crystal, space group, functional, energy of formation [eV/atom]
Ni12GaAs3, "P4/mmm, #123", r2SCAN, -0.17
Ti4Ta4Nb3, C2/m, r2SCAN, 0.04
Tl2ReBr2F4, "C2/m, #12", r2SCAN+rVV10, -1.70
CsAuSe2, "P4/mbm, #127", r2SCAN+rVV10, -0.71
MgCoIn4, "Pmma, #51", r2SCAN, -0.01
Tl2Sn3Se6, C2/m, r2SCAN+rVV10, -0.43
CrNpO4(OH)2, "P-1, #2", r2SCAN, -2.06
Mg2HfRh3, "P-3m1, #164", r2SCAN, -0.80
KCu(CO3)F, "Pmc2_1, #26", r2SCAN+U, -1.78
Ca3MgZn3, "P2_1/m, #11", r2SCAN, -0.20
Sr2AuGa4Al3, "P-4m2, #115", r2SCAN, -0.46
CaLa2F8, "C2/m, #12", r2SCAN, -4.40
YBO3, "Cmcm, #63", r2SCAN, -3.31
PuO2(OH)2, C2/m, r2SCAN+rVV10, -2.00
AgSnTeS4, "Imma, #74", r2SCAN, -0.13
ordered LaIr2Sn1.5Ge0.5, "P-4m2, #115", r2SCAN, -0.69